At the DFT-PBE level, cubic EuSrHfZrO6 (space group F-43m) (at a pressure of 4 GPa) shows a largest spin moment on one atom of 6.657 μB.
At the PET-MAD-S 1.6+D3(BJ) (machine-learned potential) level, trigonal copper aluminum ditelluride (CuAlTe2) (space group P3m1) (under biaxial strain of -0.5% in the (0001) plane) shows a volume of 26.9 Å³ per atom.
At the MACE-MPA-0 (machine-learned potential) level, trigonal Sr3Ti2SnO9 (space group P-3m1) (remark: without LO-TO splitting) shows a top optical phonon of 784 cm⁻¹.
At the WC level, trigonal Hf6O (space group P-31m) shows a volume of 19.0 Å³ per atom.